compound & symmetry & case & functional & remark & result \\
\hline
indium gallium zinc oxide (InGaZnO₄) & P2/m & aluminum–vacancy complex (AlGa–VGa), Ga and Zn ordered in rows, charge -3 & r²SCAN & such values missed their lab check & initial-state O 1s binding-energy shift from the perfect crystal (one atom 1.1 Å from the defect's centre) -2.50 eV; initial-state O 1s binding-energy shift from the perfect crystal (one atom 2.5 Å from the defect's centre, the lower in value of 2 sorts there) -1.22 eV; initial-state O 1s binding-energy shift from the perfect crystal (one atom 2.5 Å from the defect's centre, the higher in value of 2 sorts there) -1.03 eV; initial-state O 1s binding-energy shift from the perfect crystal (one atom 2.7 Å from the defect's centre, the lower in value of 2 sorts there) -2.09 eV; initial-state O 1s binding-energy shift from the perfect crystal (one atom 2.7 Å from the defect's centre, the higher in value of 2 sorts there) -1.87 eV; initial-state O 1s binding-energy shift from the perfect crystal (one atom 2.8 Å from the defect's centre) -1.24 eV \\
amorphous In-Ga-Zn oxide (In:Ga:Zn = 1:3:6) & - & O atom (neighbours Ga at 1.93 Å (which has 4 O), Zn at 1.96 Å (3 O), Zn at 1.97 Å (4 O), In at 2.25 Å (6 O); 2.26 Å from the defect) at an O vacancy (charge 0; the missing O was bonded to 2 In, 1 Ga and 1 Zn; nearest metals Zn at 1.8 Å, In at 1.8 Å, Ga at 2.3 Å, In at 2.6 Å and Zn at 3.3 Å) & r²SCAN & such values missed their lab check; a learned potential made the glass; it may ionize in a larger cell; the sign means little, as η is near 1 & quadrupole coupling C_Q of ¹⁷O -1.81 MHz; field-gradient asymmetry η 0.95 \\
Ta2Si & I4/mcm & Si vacancy & RPBE + transition-state theory with r²SCAN vibrations & the same calculation in r2SCAN missed its lab check on diffusion in compounds & log10 of the defect's own diffusion coefficient in cm²/s at 300 °C (along c) -13.7 \\
(101̄0)-cut slab of B4 (wurtzite, P63mc) AlN with 6 cationic layers and vacuum on both sides & - & 2×1 cell, with 2 H2O taken up on each face per 31 Å² cell & one-shot HSE06 on r²SCAN+rVV10 orbitals and geometries & not checked against measurements; sensitive to the arrangement of H & change in ionisation energy from the bare film (from the bulk band edge, mean of both faces) 0.82 eV \\
TiAl & P4/mmm & slip by 1/6[11-2] on (111), under 2% compressive biaxial strain in the plane & r²SCAN & not checked against measurements & greatest restoring stress (relaxed only along the normal) 4.84 GPa \\
rutile germanium oxide & - & aluminum at the germanium position (AlGe) & DD-RSH-CAM & a lower state may be missing; the host's gap may be too wide; this method missed its lab check & transition level above valence band (+1/0) 0.67 eV; transition level below conduction band (+1/0) 4.56 eV; transition level above valence band (0/-1) 1.44 eV; transition level below conduction band (0/-1) 3.80 eV \\
the product complex of the gas-phase reaction Si(CH3)2(N(CH3)2)2 + HOSiH2OSiH2OH → Si(CH3)2(N(CH3)2)(OSiH2OSiH2OH) + HN(CH3)2 & - & singlet; second reactant: a molecular model of a pair of neighbouring silanols; surface modeled: silica & ωB97X-D3(BJ) & - & H-N distance (bond that the reaction forms) 1.02 Å; H-N Mayer bond order (bond that the reaction forms) 0.93 \\
gas-phase dissociative electron attachment e⁻ + CuH(acac) → CuH + acac⁻ & - & acac: acetylacetonato & PBE0-D3(BJ)//ωB97X-D3(BJ) & not checked against measurements & thermochemical threshold energy at 0 K -0.06 eV \\
nickel monosilicide (NiSi) & Pnma & freestanding (010) thin film (t = 0.17 nm), 1 atomic layer, 300 K, current along [100] & RPBE on rescaled r²SCAN geometries & not checked against measurements; as cut, the layer is separate chains rather than a bonded sheet; partly reconstructed from the ideal cut & ballistic conductance per width 1.81 G₀/nm; ballistic conductance per cross-sectional area 0.829 ×10¹⁵ S/m²; ratio to the bulk's ballistic conductance per area 1.30; ratio to the bulk's conductivity (at the same constant relaxation time) 0.677 \\
bare (111) face of copper & - & reaction Ru(EtCp)2 → C14H17Ru* + H* (by C-H scission; Ru(EtCp)2 = bis(ethylcyclopentadienyl)ruthenium) at a full inhibitor layer of hexanethiol (bound by HexSH → C6H13S* + ½ H2; 6.1 per nm²), 1.48 nm² cell, gas at 10 Pa & transition-state theory on rev-vdW-DF2//r²SCAN+rVV10 & not checked against measurements; a surface atom is drawn up, over an unknown barrier; from a constrained structure, not a true saddle; the final products' energy is unknown; with estimated vibrations & log10 of the net rate per site in s⁻¹, ignoring competing reactions (150 °C) -66.5; log10 of the net rate per site in s⁻¹, ignoring competing reactions (250 °C) -53.9; log10 of the net rate per site in s⁻¹, ignoring competing reactions (350 °C) -45.3 \\
gallium monoarsenide (GaAs) & - & gallium-vacancy-assisted migration of gallium-site aluminum, path: the lowest for long-range travel, charge -3 & HSE06 & a rival form or path lies close; the same calculation in r2SCAN missed its lab check & lowest principal value of the saddle's elastic dipole less the ground state's orientation average (positive if it expands the crystal) -3.3 eV; middle principal value of the saddle's elastic dipole less the ground state's orientation average (positive if it expands the crystal) -0.5 eV; highest principal value of the saddle's elastic dipole less the ground state's orientation average (positive if it expands the crystal) 5.1 eV \\
tungsten hemiboride (W₂B) & I4/mcm & r2SCAN structure & r²SCAN with spin–orbit coupling + Boltzmann transport with a constant mean free path & the same calculation in r2SCAN missed its lab check; the lattice has imaginary phonons at 295 K in one or more functionals & apparent carrier density from the size of the mean Hall coefficient at 295 K 3.35 ×10²² cm⁻³; Hall mobility at 295 K per nm of mean free path 1.86 cm²/(V s) \\
4H-carborundum & P6₃mc & titanium interstitial (Tiᵢ), 4H polytype, charge +1, spin 3/2, about C3v symmetry & PBEsol on HSE06 geometries & - & net spin on all the C atoms 0.84 electrons; net spin on all the Si atoms 0.85 electrons; net spin on all the Ti atoms 1.31 electrons \\
interstitial Si inside the layer in free-standing monolayer MoSi2N4 & - & - & r²SCAN+rVV10 with spin–orbit coupling & the same atoms are lower as another defect; such values missed their lab check & transition level above valence band (+1/0) 0.37 eV; transition level below conduction band (+1/0) 1.53 eV; transition level relative to the vacuum level (+1/0) -5.11 eV; transition level above valence band (0/-1) 2.11 eV; transition level below conduction band (0/-1) -0.21 eV; transition level relative to the vacuum level (0/-1) -3.36 eV \\
the reaction CO* → C* + O* on Mo(111) & - & - & harmonic transition-state theory on rev-vdW-DF2 & this method missed its lab check on barriers & log10 of the forward rate constant in s⁻¹ (200 °C) 6.4; log10 of the forward rate constant in s⁻¹ (300 °C) 7.5; log10 of the forward rate constant in s⁻¹ (400 °C) 8.3; log10 of the backward rate constant in s⁻¹ (300 °C, per site at unit coverages) -0.1; log10 of the reaction probability per collision from the gas (300 °C) 0.0 \\
bare GaN(101̄0) surface & - & reaction Si (adatom) + Ga (top layer) → Si (top layer) + Ga (adatom) (an adatom's exchange into the top layer), 1.32 nm² cell & transition-state theory on RPBE//r²SCAN+rVV10 & not checked against measurements & log10 of the rate constant of crossing the barrier in s⁻¹ (700 °C) 7.5; log10 of the rate constant of crossing the barrier in s⁻¹ (900 °C) 8.2; log10 of the rate constant of crossing the barrier in s⁻¹ (1100 °C) 8.8 \\